Computed values

Compound & Symmetry & Case & Method & Volume per atom [A^3/atom] \\
\hline
GeMoSi3V & Cm, No. 8 & +1.5% biaxial strain in the (100) plane & vdW-DF2 & 15.1 \\